DFT results

Within PET-OMat-S (machine-learned potential), Zn substituting for Al in PtPdAl [Pnma] (1 in 8) is found to have a substitution energy E_sub of 1.19 eV. The point defect Ir_Co in olivine-type CoPO₄ (1 out of 8) was studied in HSE06 (remark: not the ground state; doubtful: it includes the strain energy of another functional's geometry), where its substitution energy E_sub equals 2.62 eV. The point defect Pb_Ti in anti-CdI2-type Ti₂O (1 out of 18) was studied in PBEsol, where its substitution energy E_sub equals 3.45 eV. The point defect Pb_Al in Ca₃Al₂P₄ [C2/c] (1 out of 8) was studied in LDA (remark: doubtful: it includes the strain energy of another functional's geometry), where its substitution energy E_sub equals 2.90 eV. Within r2SCAN, the point defect W_Co in FeSi-type CoSi (1 out of 16) is found to have a substitution energy E_sub of 2.42 eV. The point defect Sn_Ga (site 2 of 3) in ordered In₁.₅Ga₁.₅N₂As [P3m1] (1 out of 9) was studied in HSE06, where its substitution energy E_sub equals 1.00 eV. Within rev-vdW-DF2, the point defect Ca_Mg in MgCN₂ [R3̄m] (1 out of 16) (remark: doubtful: it includes the strain energy of another functional's geometry) is found to have a substitution energy E_sub of -0.74 eV. O substituting for N in Sr4CaB3N6 [Im-3m] (1 in 12) was studied in PBEsol, where its substitution energy E_sub equals -2.21 eV.